First-principles data

rev-vdW-DF2 run on NHN on Mo(111) finished: minimum bond length from adsorbed-species nitrogen to surface molybdenum = 2.12 angstrom, N–N bond distance in the adsorbate = 1.47 angstrom, internal N-H bond length of the adsorbate = 1.03 angstrom